Computed values

Within LDA, TaNb₃Rh₄In₂ in Amm2 (remark: doubtful: it includes the strain energy of another functional's geometry) is found to have an energy of mixing from Ta2Rh2In and Nb2Rh2In in the I4/mmm structure of 1.057 meV/atom.